Computed values

We ran HSE06 on CuZnTi(PO4)3 [R3c] and found that its calculated E<sub>gap</sub> is 2.34 eV.
We ran r²SCAN on Y3In5 [Cmmm] and found that its average Bader volume of Y is 18.1 Å^3 and its average Bader volume of In is 30.2 Å^3.
When Mn4PaSnS8 [R3m] is calculated with r²SCAN, the average volume per atom is 22.0 Å3/atom.
We ran r2SCAN+rVV10 on orthorhombic inverse perovskite OSiSr<sub>3</sub> and found that its bulk modulus divided by modulus of rigidity is 1.39, its longitudinal elastic wave velocity (v<sub>l</sub>) is 5.02 km s⁻¹, its transverse wave speed c<sub>T</sub> is 3.04 km s⁻¹, its average sound velocity is 3.36 km s⁻¹, its Debye temperature T<sub>D</sub> is 341 K and its κ<sub>min</sub> is 0.72 W/(m·K).
We ran r²SCAN on V12PtGe3 [Pmmm] and found that its V–V nearest-neighbor distance is 2.28 angstrom, its closest V–Ge contact distance is 2.62 angstrom and its closest V–Pt contact distance is 2.63 angstrom.
We ran r²SCAN on GaHf<sub>3</sub>N<sub>2</sub> [P6<sub>3</sub>/mmc, hexagonal] and found that its bulk modulus B<sub>0</sub> is 197 GPa.
When Hf<sub>4</sub>NiPd [P4/mcc, tetragonal] is calculated with r²SCAN, the CIE 1976 lightness is 81, the color coordinate a* is -1, the b* value is 9 and the CIE 1976 a,b chroma is 9.
When Fe4Zn3 [I4/mmm] is calculated with r²SCAN, the plasma energy ħω_p is 4.45 eV, the rms electron group velocity at E<sub>F</sub> is 4.17 ×10⁵ m/s, the ρλ is 11.5 ×10⁻¹⁶ Ω m², the ħω_p,min is 2.10 eV, the maximum plasma frequency is 5.25 eV and the resistivity × MFP along the best axis is 8.38 ×10⁻¹⁶ Ω m².